* amorphous 10:1:1 indium-gallium-zinc oxide, O atom (bonded to 3 In and 1 Zn; 3.58 Å from the defect) at an O vacancy (charge +2; the missing O was bonded to 3 In; nearest metals In at 2.1 Å, In at 2.3 Å, In at 2.5 Å, In at 2.9 Å and In at 3.4 Å): LAK on r²SCAN geometries (remark: such values missed their lab check; a learned potential made the glass; the sign means little, as η is near 1) ¹⁷O C_Q -2.19 MHz
* amorphous InGaZnO4, O atom (neighbours Zn at 1.89 Å (which has 4 O), Ga at 1.89 Å (5 O), In at 2.20 Å (6 O), In at 2.49 Å (5 O); 3.98 Å from the defect) at an O vacancy holding one H (charge +1; as H on metal; the missing O was bonded to 3 In and 1 Zn; nearest metals Zn at 2.1 Å, In at 2.1 Å, In at 2.6 Å, In at 2.8 Å and Ga at 3.0 Å): HSE06 ΔSCF on r²SCAN geometries (remark: not checked against measurements; a learned potential made the glass; the structure isn't a minimum in HSE06; without the cell's charged background, about 0.2 eV higher per unit of positive charge) O 1s BE shift vs. mean O BE of the defect-free film -0.20 eV
* OH-terminated amorphous SiO2 (4.1 OH nm⁻²), reaction [C4H9O3P]H* + MoOCl4 → [C4H9O3P]MoOCl3* + HCl at a full inhibitor layer of butylphosphonic acid (bound by BuPO3H2 + OH* → PC4H10O3* + H2O; 3.4 per nm²), less one molecule per cell,, surface cell area 1.45 nm², p = 10 Pa: transition-state theory on HSE06-D3(BJ)//r²SCAN+rVV10 (remark: not checked against measurements; from a constrained structure, not a true saddle; one patch of a glass that a learned potential made; the products lie above the transition state; the slab has a lower form; with estimated vibrations) Arrhenius activation energy at 400 °C, relative to the adsorbed state 1.48 eV, log10 of the rate constant from the adsorbed state in s⁻¹ at 400 °C 2.2, lg of the reactive collision probability at the surface at 400 °C -6.2
* Ge-doped monoclinic Hf0.5Zr0.5O2 (P21/c) with 18.8% of cation sites substituted, fully relaxed, single Hf13Zr13Ge6O64 SQS: r²SCAN+rVV10 (remark: the monoclinic phase is strongly distorted) mean Born effective charge on Ge atoms 4.23 e, mean Born effective charge on Hf atoms 5.13 e, mean Born effective charge on Zr atoms 5.24 e, mean Born effective charge on O atoms -2.50 e